Calculated properties

* Au2 cluster on Ag(111), putative global minimum, unreacted with the surface: RPBE (remark: the same calculation in r2SCAN+rVV10 missed its lab check) average adatom–adatom binding energy per atom of the cluster, isolated-adatom reference (positive = attractive) 0.01 eV, adatom detachment energy (one atom, final state an isolated adatom) 0.01 eV, formation energy per metal atom (reference: bulk metal) 0.32 eV, average binding energy per atom of the supported cluster, free-atom reference (positive = bound) 2.13 eV
* indium gallium zinc oxide [No. 160], titanium substituting for gallium, chemical potentials referenced to the elemental phases: HSE06 (remark: a hybrid suits this metal reservoir poorly; not checked against measurements) E$_{form}$ (E$_F$ at midgap) -4.33 eV, defect charge state q (E$_F$ at midgap) 1 e, formation energy at the VBM for charge state +1 -5.85 eV